DFT-r2SCAN predicts that a Cuᵢ center in m-hafnium oxide (net spin 0 μB at charge +3 and 1 μB at charge +2) has an offset ΔQ of the potential energy curve minima for charge states +3 and +2 of 1.85 amu^½ Å and a maximum displacement of any atom between the q = +3 and q = +2 geometries of 0.09 Å.